Simulation summary

When cubic SnP₂ in Pa3̄ is calculated with r2SCAN meta-GGA, the E_form is 0.0 eV/atom.
When FeIr3 in Fmmm is calculated with HSE06 hybrid DFT, the calculated VBM–CBM gap is 0.0 eV.
When trigonal PtPdTe₄ in P3̄m1 is calculated with PBEsol+DMFT, the maximum dynamically screened moment of a d shell in the paramagnetic state is 0.044 μ_B, the maximum instantaneous local moment of a d shell is 0.824 μ_B and the quasiparticle mass renormalization is 1.012.
We ran HSEsol+SOC on double perovskite tricalcium tungstate and found that its lowest q = 0 optical phonon frequency ν_opt (minus sign if imaginary) is 76.54 cm-1.
When tetragonal Sc₈In in I4/mmm is calculated with DFT-LDA (remark: doubtful: it includes the strain energy of another functional's geometry), the E_form is -0.1 eV/atom.
When triclinic AgGaGeSeS₃ in P1 is calculated with HSE06 hybrid DFT, the calculated VBM–CBM gap is 2.8 eV.
When tetragonal BaFe₂C₂ in I4/mmm (+1.5% (001) biaxial strain) is calculated with r2SCAN meta-GGA, the density of electronic states g(E) within roughly 0.2 eV on either side of the Fermi level is 0.557 states/eV per atom, the energy difference ΔE with respect to the unstrained lattice is 6.521 meV per atom and the direction-averaged in-plane stress σip (positive for tension) is 5.041 GPa.
When tetragonal CrLi₈ in I4/mmm is calculated with r2SCAN meta-GGA, the E_form is 0.1 eV/atom.
When Sn2OFI in Cmme is calculated with SG4 (remark: doubtful), the electron effective mass m* is 0.34 m_e.
We ran DFT-LDA on HfGe in P63/mmc and found that its V/N is 19 Å^3/atom.
We ran DFT (PBEsol) on orthorhombic InGa₃As₄ in Pmm2 (-0.5% (010) biaxial strain) and found that its energy difference ΔE with respect to the unstrained lattice is 0.509 meV per atom and its direction-averaged in-plane stress σip (positive for tension) is -0.686 GPa.
We ran r2SCAN meta-GGA on trigonal CaZn₅S₄Se₂ in P3m1 and found that its density is 4.085 g/cm^3, its average nearest-neighbour interatomic distance is 2.392 angstrom, its cell parameter a is 3.925 angstrom, its lattice constant c is 19.90 angstrom and its average of the 4 shortest interatomic distances from the Ca site is 2.707 angstrom.
We ran HSE03 on BaTeSe2 in P4mm (-1% biaxial strain in the (001) plane) (remark: doubtful: the k-mesh, or the interpolation on it, may be too coarse) and found that its density of electronic states g(E) within roughly 0.2 eV on either side of the Fermi level is 0.170 states/eV per atom.
We ran r2SCAN meta-GGA on orthorhombic Mg₂PtPd in Cmmm and found that its E_form is -0.8 eV/atom.
When trigonal CaMgVI₆ in P312 is calculated with HSE06+D3, the V/N is 37 Å^3/atom.
We ran PET-OMat-S (machine-learned potential) on orthorhombic Al₃BP₃As in Pmm2 and found that its bulk modulus is 89 GPa.
We ran DFT (PBEsol) on trigonal RbKZn₂P₂ in P3̄m1 (remark: without LO-TO splitting) and found that its highest optical phonon frequency at Γ is 323 cm-1.
We ran r2SCAN meta-GGA on trigonal VInPF₆ in P3 and found that its density is 2.743 g/cm^3.
When MgTiNi4 in F-43m (on the lattice of MgHfNi4) is calculated with rMS-RPBEl, the density of electronic states g(E) within roughly 0.2 eV on either side of the Fermi level is 0.763 states/eV per atom.
When LaLuS2 in R3m is calculated with AM05, the density of electronic states g(E) within roughly 0.2 eV on either side of the Fermi level is 0.299 states/eV per atom.
When triclinic ZnInGaSeS₂Te in P1 is calculated with r2SCAN meta-GGA, the hole effective mass mh* harmonically averaged over directions is 0.381 m_e, the highest Γ-point phonon frequency of the simulation cell is 328.5 cm-1 and the mixing energy relative to ZnInGaSe₃Te and ZnInGaS₃Te in the P1 structure is 1.848 meV per atom.
When rhombohedral PdPbF₆ in R3̄ is calculated with HSE12s (remark: doubtful: it relaxed to a cell whose proportions differ from the given one's by over 8%), the calculated VBM–CBM gap is 3.5 eV.
When CsRbIn2Br6 in Cm is calculated with AM05 (remark: doubtful: it includes the strain energy of another functional's geometry), the E_form is -1.3 eV/atom.
We ran optB86b-vdW on Li6Ag2B in Fm-3m and found that its density of electronic states g(E) within roughly 0.2 eV on either side of the Fermi level is 0.416 states/eV per atom.